Simulation summary

compound	symmetry	system	method	remark	result
RbNiP	P21/m	-	r²SCAN+rVV10	-	dNN(Ni–P) 2.22 angstrom; dNN(Rb–P) 3.39 angstrom
InSb2Se	C2/m	-	r²SCAN with spin–orbit coupling	The undoped crystal's own electrons and holes change the coefficient by 10 μV/K or more up to 10¹⁹ per cm³ at 300 K, up to 10²⁰ at 600 K and up to 10²⁰ at 900 K, and the second set's often at heavier doping and lower temperature too. Those values hang on the overlap, and on giving electrons and holes the same relaxation time. r2SCAN can close a real gap. HSE06 gives these bands a gap of 0.17 eV	thermoelectric power of the undoped crystal at 600 K with density-of-states scattering -4 uV/K
LiNbO2	P63/mmc	F on O's site, in the growth that favours it most	r²SCAN with HSE06 band edges	further charges may be stable	formation energy in the +1 charge state with the Fermi level at the valence band maximum 0.85 eV
Au2MgZn5	No. 71	-	r2SCAN meta-GGA	-	Vzz at the Au nucleus 10.0 ×10²¹ V/m²; η of the EFG at Au 0.37
GeLaMn2N	No. 63	-	r²SCAN with spin–orbit coupling	-	MAE per unit volume 0.0026 MJ/m³; magnetocrystalline energy 0.0007 meV per magnetic atom
HfSeSi	No. 129	-	HSE06 with spin–orbit coupling	-	thermoelectric power of the undoped crystal at 300 K with density-of-states scattering 4 uV/K
PtSi2SnSr	No. 107	-	r2SCAN meta-GGA	-	η of the EFG at Si 0.08
AuF6Pd	No. 2	-	r2SCAN meta-GGA	-	Vzz at the Au nucleus -30.2 ×10²¹ V/m²; η of the EFG at Au 0.18; Au quadrupolar coupling constant CQ (absolute value) 399 MHz; highest pure quadrupole resonance frequency of gold 201 MHz
CoO8Os2Rb	No. 12	-	r²SCAN+U	-	Vzz at the Os nucleus 4.64 ×10²¹ V/m²; η of the EFG at Os 0.45; Os quadrupolar coupling constant CQ (absolute value) 96.6 MHz; highest pure quadrupole resonance frequency of osmium 49.9 MHz
Ba5N6Si2	No. 19	interstitial Si (Si_{i}), at the chemical potentials of the host's decomposition phases	r²SCAN with HSE06 band edges	-	formation energy in the +4 charge state with the Fermi level at the valence band maximum 0.45 eV; formation energy in the +3 charge state with the Fermi level at the valence band maximum 1.32 eV
IrSn4	No. 142	193Ir Mössbauer parameters	r2SCAN meta-GGA	-	QS(Ir) 1.21 mm/s; Vzz at the Ir nucleus 7.48 ×10²¹ V/m²; η of the EFG at Ir 0.56
FeHfIrSc	No. 216	193Ir Mössbauer parameters	r2SCAN meta-GGA	-	QS(Ir) -0.42 mm/s; Vzz at the Ir nucleus -2.74 ×10²¹ V/m²; η of the EFG at Ir 0.00